Computed values

| formula | functional | remark | result |
|---|---|---|---|
| ZnO/Mg0.25Cd0.125Zn0.625O heterojunction grown on GaN(10−10) | HSE06+SOC | - | Ec(Mg0.25Cd0.125Zn0.625O) - Ec(ZnO) 0.00405 eV; computed energy gap of ZnO 2.47 eV; computed energy gap of Mg0.25Cd0.125Zn0.625O 2.71 eV |
| InP/Hg0.5Cd0.5S0.8125Te0.1875 heterojunction grown on InP(110) | HSE06+SOC | this method failed a lab check: barrier for electrons | Ec(Hg0.5Cd0.5S0.8125Te0.1875) - Ec(InP) -0.611 eV |
| Si0.53125Ge0.46875/Si0.1875Ge0.78125Sn0.03125 heterojunction grown on Si(001) | HSE06+SOC | - | Ec(Si0.1875Ge0.78125Sn0.03125) - Ec(Si0.53125Ge0.46875) 0.108 eV; Ev(Si0.53125Ge0.46875) - Ev(Si0.1875Ge0.78125Sn0.03125) -0.438 eV; computed energy gap of Si0.53125Ge0.46875 0.799 eV; computed energy gap of Si0.1875Ge0.78125Sn0.03125 0.470 eV |
| In0.9375Ga0.0625As0.9375Sb0.0625/In0.75Al0.25As0.6875Sb0.3125 heterojunction grown on InAs(001) | HSE06+SOC | - | Ec(In0.75Al0.25As0.6875Sb0.3125) - Ec(In0.9375Ga0.0625As0.9375Sb0.0625) 0.449 eV; Ev(In0.9375Ga0.0625As0.9375Sb0.0625) - Ev(In0.75Al0.25As0.6875Sb0.3125) -0.113 eV; computed energy gap of In0.9375Ga0.0625As0.9375Sb0.0625 0.202 eV; computed energy gap of In0.75Al0.25As0.6875Sb0.3125 0.538 eV |
| GaAs0.625Sb0.375/Al0.75Ga0.25As0.6875Sb0.3125 heterojunction grown on GaAs(001) | HSE06+SOC | - | Ec(Al0.75Ga0.25As0.6875Sb0.3125) - Ec(GaAs0.625Sb0.375) 0.0581 eV; Ev(GaAs0.625Sb0.375) - Ev(Al0.75Ga0.25As0.6875Sb0.3125) 0.422 eV; computed energy gap of GaAs0.625Sb0.375 0.859 eV; computed energy gap of Al0.75Ga0.25As0.6875Sb0.3125 1.34 eV |
| Ge/Ge0.96875Sn0.03125 heterojunction grown on Ge(110) | HSE06+SOC | - | Ec(Ge0.96875Sn0.03125) - Ec(Ge) -0.0673 eV; Ev(Ge) - Ev(Ge0.96875Sn0.03125) -0.0698 eV; computed energy gap of Ge 0.716 eV; computed energy gap of Ge0.96875Sn0.03125 0.579 eV |
| CdSe/Zn0.125Cd0.5625Mg0.3125Se heterojunction grown on Zn0.125Cd0.875Se(001) | HSE06+SOC | - | Ec(Zn0.125Cd0.5625Mg0.3125Se) - Ec(CdSe) 0.398 eV; Ev(CdSe) - Ev(Zn0.125Cd0.5625Mg0.3125Se) 0.220 eV; computed energy gap of CdSe 1.37 eV; computed energy gap of Zn0.125Cd0.5625Mg0.3125Se 1.99 eV |
| AlAs0.625Sb0.375/AlAs0.8125Sb0.1875 heterojunction grown on AlAs0.8125Sb0.1875(001) | HSE06+SOC | - | Ec(AlAs0.8125Sb0.1875) - Ec(AlAs0.625Sb0.375) -0.0801 eV; Ev(AlAs0.625Sb0.375) - Ev(AlAs0.8125Sb0.1875) 0.286 eV; computed energy gap of AlAs0.625Sb0.375 1.44 eV; computed energy gap of AlAs0.8125Sb0.1875 1.65 eV |
| LaIn0.5Y0.5O3/BaZrO3 on LaSc0.75Lu0.25O3(001) | a dielectric-dependent hybrid+SOC | this method failed a lab check: barrier for electrons | Ec(BaZrO3) - Ec(LaIn0.5Y0.5O3) -1.57 eV |
| Zn0.25Cd0.75Se/Cd0.625Mg0.375S0.6875Se0.25Te0.0625 on InP(001) | HSE06+SOC | - | Ec(Cd0.625Mg0.375S0.6875Se0.25Te0.0625) - Ec(Zn0.25Cd0.75Se) 0.343 eV; Ev(Zn0.25Cd0.75Se) - Ev(Cd0.625Mg0.375S0.6875Se0.25Te0.0625) 0.492 eV; computed energy gap of Zn0.25Cd0.75Se 1.51 eV; computed energy gap of Cd0.625Mg0.375S0.6875Se0.25Te0.0625 2.34 eV |
| SrHfO3/SrTiO3 on KTaO3(001) | a dielectric-dependent hybrid+SOC | this method failed a lab check: barrier for electrons | Ec(SrTiO3) - Ec(SrHfO3) -2.20 eV |
| Al0.6875Ga0.3125As/In0.4375Al0.5625As on In0.4375Al0.5625As(001) | HSE06+SOC | - | Ec(In0.4375Al0.5625As) - Ec(Al0.6875Ga0.3125As) -0.143 eV; Ev(Al0.6875Ga0.3125As) - Ev(In0.4375Al0.5625As) 0.0870 eV; computed energy gap of Al0.6875Ga0.3125As 1.64 eV; computed energy gap of In0.4375Al0.5625As 1.59 eV |
| In0.25Ga0.75As/Al0.1875Ga0.8125As0.9375Sb0.0625 heterojunction grown on GaAs(001) | HSE06+SOC | - | Ec(Al0.1875Ga0.8125As0.9375Sb0.0625) - Ec(In0.25Ga0.75As) 0.350 eV; Ev(In0.25Ga0.75As) - Ev(Al0.1875Ga0.8125As0.9375Sb0.0625) 0.101 eV; computed energy gap of In0.25Ga0.75As 0.950 eV; computed energy gap of Al0.1875Ga0.8125As0.9375Sb0.0625 1.40 eV |
| GaAs/GaP heterojunction grown on GaAs0.75P0.25(110) | HSE06+SOC | - | Ec(GaP) - Ec(GaAs) 0.115 eV; Ev(GaAs) - Ev(GaP) 0.451 eV; computed energy gap of GaAs 1.38 eV; computed energy gap of GaP 1.94 eV |
| Ca0.5Pb0.5TiO3/NaTaO3 on SrTiO3(001) | a dielectric-dependent hybrid+SOC | this method failed a lab check: barrier for electrons | Ec(NaTaO3) - Ec(Ca0.5Pb0.5TiO3) 0.452 eV |
| ZnO/Mg0.1875Zn0.8125O heterojunction grown on Mg0.3125Zn0.6875O(0001) | HSE06+SOC | - | Ec(Mg0.1875Zn0.8125O) - Ec(ZnO) 0.246 eV; computed energy gap of ZnO 2.47 eV; computed energy gap of Mg0.1875Zn0.8125O 2.86 eV |